Calculated properties

HSE06 gives Pb₅SSe₃Te (I4mm) a formation energy of -0.5 eV/atom.
PBEsol gives Rh₂NiInB (P4/mmm) a formation energy of -0.4 eV/atom.